Simulation summary

LDA predicts that CO2 (Pbcn) has a total energy with respect to the P42/mnm structure of 7.31 meV per atom. PBEsol predicts that Mg6SeS2Te3 (P31m) (+1% biaxial strain in the (0001) plane) (remark: doubtful) has a hole effective mass (harmonic mean over directions) of 0.476 m₀. HSE06 predicts that Sn2Cr3S8 (C2/m) has a magnetic moment of 0.65 Bohr magnetons per atom. PBEsol predicts that TiVO4 (I41md) (+1% uniaxial deformation along [100]) has an atomic volume of 10.1 Å³/atom.